Simulation summary

MoCl5 adsorbed on hydroxylated m-HfO2(-111), 2.3 terminal + 2.3 bridging OH nm⁻², molecular adsorption, coverage 0.76 nm⁻² | rev-vdW-DF2//r²SCAN+rVV10 (remark: not checked against measurements; partly dissociated, with a bond stretched by over 18%; a bond of the surface opens) | adsorption energy (negative if bound): -2.61 eV
Si2H6 adsorbed on amorphous Al2O3 with 7.2 OH per nm², coverage 0.90 per nm², intact | rev-vdW-DF2//r²SCAN+rVV10 (remark: not checked against measurements; one small patch, and a learned potential made the glass; the surface is metastable, as it has a lower form) | adsorption energy (negative if bound): -0.55 eV
SOCl2 adsorbed on amorphous SiO2 with 4.1 OH per nm², coverage 0.69 per nm², intact | r²SCAN+rVV10 (remark: this method missed its lab check; one small patch, and a learned potential made the glass; the surface is metastable, as it has a lower form) | adsorption energy (negative if bound): -0.70 eV
CO2(ads) on O-precovered Mo(110) with an O areal density of 10.7 × 10^14 cm⁻², surface cell area 1.12 nm² | optB88-vdW//rev-vdW-DF2 (remark: the same calculation in rev-vdW-DF2 missed its lab check on clean surfaces; the layer has a lower arrangement that the search missed) | adsorption energy (negative if bound): -0.32 eV | change in adsorption energy from the clean surface (positive if weaker): 1.22 eV
MoF4 adsorbed on Mo/N-terminated β-Mo2N(001) | r²SCAN+rVV10//rev-vdW-DF2 (remark: the same calculation in rev-vdW-DF2 missed its lab check; may include the slab's own magnetism) | adsorption energy (negative if bound): -5.93 eV | formation energy (against Mo(s), HF(g) and H2(g)): -5.94 eV
Mo(NMe2)4 adsorbed on hydroxylated monoclinic ZrO2(-111), with 4.5 bridging OH per nm², molecular adsorption, coverage 0.75 nm⁻² | rev-vdW-DF2//r²SCAN+rVV10 (remark: not checked against measurements; at best metastable, as a reacted form is lower in r2SCAN+rVV10; a bond of the surface opens) | adsorption energy (negative if bound): -1.17 eV
propane adsorbed on bare Cu(111), molecular adsorption, coverage 1.14 nm⁻² | rev-vdW-DF2 (remark: the same calculation in r2SCAN+rVV10 missed its lab check) | adsorption energy (negative if bound): -0.30 eV
CH3CH(CH3)NCCH2 adsorbed on Ni/Si-terminated NiSi(111) | optB88-vdW//rev-vdW-DF2 (remark: the same calculation in rev-vdW-DF2 missed its lab check) | adsorption energy (negative if bound): -2.69 eV | formation energy (against CH4(g), NH3(g) and H2(g)): 3.39 eV
AsH3 on an otherwise clean Ru(0001) surface, molecular adsorption, coverage 0.99 nm⁻² | RPBE (remark: the same calculation in r2SCAN+rVV10 missed its lab check; at best metastable, as a reacted form is lower in r2SCAN+rVV10) | adsorption energy (negative if bound): -0.73 eV
HfI4 on Si(100)-(2×1) with each dimer atom capped by a single H, molecular adsorption, coverage 0.85 nm⁻² | ωB97M-V//r²SCAN+rVV10 (remark: not checked against measurements) | adsorption energy (negative if bound): -0.63 eV
H2 adsorbed on β-Si3N4(0001) with 6.0 NH2 and 6.0 NH per nm², coverage 0.67 per nm², intact | HSE06-D3//r²SCAN+rVV10 (remark: not checked against measurements) | adsorption energy (negative if bound): -0.08 eV
SiF2 adsorbed on bare C54-TiSi2(001), coverage 0.64 per nm², intact | optB88-vdW (remark: not checked against measurements; the thin slab distorts; the surface is metastable, as it has a lower form; a bond of the surface opens) | adsorption energy (negative if bound): -2.26 eV